First-principles data

formula; symmetry; case; method; remark; specific surface energy [J/m²]
cobalt nickel arsenide Co2Ni3As2; Ibam, #72; (010) facet, 11.0-Å-thick slab; r2SCAN meta-GGA; -; 1.6
Ru2GeSi; P21, #4; (001) facet, 4.8-Å-thick slab; DFT-LDA; doubtful: it includes the strain energy of another functional's geometry; 2.4
Pt2NiCuAl6 intermetallic; Cm, #8; (010) facet, 4.1-Å-thick slab; GAM; doubtful: it includes the strain energy of another functional's geometry; 1.5
PbBrI; Pnma, #62; (110) facet, 10.0-Å-thick slab; PET-MAD-S 1.6+D3(BJ) (machine-learned potential); -; 0.3
cesium gold bromide Cs5AuBr4; I4/mmm, #139; (001) facet, 18.0-Å-thick slab; MACE-MPA-0 (machine-learned potential); -; 0.1
zirconium zinc indium carbide Zr4ZnInC2; P-6m2, #187; (11-20) facet, 8.3-Å-thick slab; HSE06 hybrid DFT; doubtful: it includes the strain energy of another functional's geometry; 2.0
iron cobalt nitride Fe6Co2N; I4/mmm, #139; (101) facet, 12.3-Å-thick slab; HSE06 hybrid DFT; doubtful: it includes the strain energy of another functional's geometry; 2.1
lanthanum yttrium phosphide LaYP2; R-3m, #166; (10-10) facet, 10.6-Å-thick slab; r2SCAN meta-GGA; -; 1.7
V2NAs; P63/mmc, #194; (11-20) facet, 7.6-Å-thick slab; DFT-LDA; doubtful: it includes the strain energy of another functional's geometry; 2.1
hafnium platinum germanide Hf2PtGe2; C2/m, #12; (010) facet, 4.0-Å-thick slab; DFT (PBEsol); -; 1.8
IrP2 (iridium diphosphide); P21/c, #14; (010) facet, 11.6-Å-thick slab; PET-OMAD-S (machine-learned potential); -; 1.9
MnNi2Cu; I4/mmm; (100) surface, 7.2 Å film; HSEsol; doubtful: it includes the strain energy of another functional's geometry; 1.9
TiCoSn intermetallic; Pnma, #62; (010) facet, 8.1-Å-thick slab; SevenNet-l3i5 (machine-learned potential); -; 1.5
AgCu6 intermetallic; Immm, #71; (110) facet, 6.3-Å-thick slab; DFT (PBEsol); -; 1.5
Ta3Mo2Rh intermetallic; Cmmm, #65; (010) facet, 6.7-Å-thick slab; HSE06 hybrid DFT; doubtful: it includes the strain energy of another functional's geometry; 3.6
yttrium indium sulfide Y3InS; Cmcm, #63; (100) facet, 5.8-Å-thick slab; DFT (PBEsol); -; 1.3
Au7Ag5 intermetallic; C2/m, #12; (010) facet, 8.6-Å-thick slab; DFT-LDA; doubtful: it includes the strain energy of another functional's geometry; 1.7
Zn2CdSeTe2; I-4m2, #119; (100) facet, 4.3-Å-thick slab; HSEsol; doubtful: it includes the strain energy of another functional's geometry; 0.3
Ta3Mo4 intermetallic; I4/mmm, #139; (001) facet, 11.2-Å-thick slab; PET-MAD-S 1.6 (machine-learned potential); -; 3.7
AcHO2; P21, #4; (100) facet, 12.7-Å-thick slab; HSE06 hybrid DFT; -; 0.5
V2W intermetallic; P-3m1, #164; (10-10) facet, 14.7-Å-thick slab; r²SCAN+D3(BJ); -; 3.7
Pb5CdS6; C2/m; (100) surface, 10.1 Å film; MACE-MPA-0 (machine-learned potential); -; 0.3
CaLa4Ag5 intermetallic; P4/mmm, #123; (110) facet, 7.8-Å-thick slab; r2SCAN meta-GGA; -; 0.8
TiSe2; Fd-3m; (001) surface, 10.0 Å film; r²SCAN+SOC; doubtful: it includes the strain energy of another functional's geometry; 0.4
SrCuP; P-6m2; (11-20) surface, 6.1 Å film; HSE06 hybrid DFT; doubtful: it includes the strain energy of another functional's geometry; 1.0
calcium tin selenide Ca3SnSe4; P4/mmm, #123; (110) facet, 11.8-Å-thick slab; DFT-LDA; doubtful: it includes the strain energy of another functional's geometry; 0.5
RhCo2 intermetallic; P4/nmm, #129; (100) facet, 6.5-Å-thick slab; r2SCAN meta-GGA; doubtful: it includes the strain energy of another functional's geometry; 2.4
Co4PdNi intermetallic; Amm2, #38; (110) facet, 4.3-Å-thick slab; EAM (force field); -; 2.1
CoNi4Cu; P4/mmm; (101) surface, 4.8 Å film; SevenNet-l3i5 (machine-learned potential); -; 2.1
Ga3BN3P; P3m1, #156; (11-20) facet, 4.8-Å-thick slab; DFT (PBEsol); -; 1.6
Co2Pt4Ni3 intermetallic; C2/m, #12; (001) facet, 12.8-Å-thick slab; r2SCAN meta-GGA; -; 1.3
barium lanthanum telluride BaLaTe2; R-3m, #166; (10-10) facet, 6.7-Å-thick slab; r2SCAN meta-GGA; -; 0.8